First-principles data

r2SCAN+rVV10 gives K2SBr2Cl4 (I4/m) a minimum sulfur–chlorine bond distance d_min of 2.33 angstrom, a minimum sulfur–bromine bond distance d_min of 2.49 angstrom and a minimum potassium–chlorine bond distance d_min of 3.30 angstrom.

r2SCAN+rVV10 gives Ta2NbTe6 (C2/m) a reflectance (λ = 450 nm) of 37 %, a reflectance (λ = 550 nm) of 39 %, a reflectance (λ = 633 nm) of 42 % and a reflectance (λ = 650 nm) of 42 %.

r2SCAN meta-GGA gives Fe2CoIr9 (P4/mmm) an atomic volume of 13.7 Å3/atom.

r2SCAN meta-GGA gives indium iridium selenide (InIrSe3) (#12) a splitting of the top two valence bands of 0.25 eV.

r2SCAN+rVV10 predicts that CuVO(SeO3)2 (P21/c) has a largest spin magnetic moment in an atom-centered sphere of 0.67 μ_B and a stabilization energy of the best altermagnetic state over the best competing magnetic state of -5.4 meV per magnetic atom.

r2SCAN meta-GGA gives the Ca-In-Ga compound Ca2InGa (#123) a Drude plasma frequency of 6.56 eV, a root mean square (RMS) electron velocity on the Fermi surface of 10.2 ×10⁵ m/s, an electrical resistivity times electron MFP of 11.8 ×10⁻¹⁶ Ω m², a smallest principal plasma frequency of 6.44 eV, a plasma frequency along the direction where it is highest of 6.61 eV and a ρ × λ (best axis) of 11.8 ×10⁻¹⁶ Ω m².

r2SCAN meta-GGA gives the Ba-Pd-Pt-Ga compound Ba2Pd3PtGa4 (#115) an unscreened Drude plasma energy of 4.35 eV, a minimum Drude plasma frequency over polarization directions of 2.88 eV, a lowest plasmon excitation energy of 11.53 eV, a −ε′/ε″ (633 nm) of 0.88, a solar absorptivity of the opaque material of 33 % and a daylight transmittance of a 10 nm film of 37 %.

r2SCAN+rVV10 predicts that rubidium thallium thorium sulfide (Rb3TlTh2S6) (#12) has a minimum thorium–sulfur bond distance d_min of 2.62 angstrom, a minimum thallium–sulfur bond distance d_min of 3.14 angstrom and a minimum rubidium–sulfur bond distance d_min of 3.19 angstrom.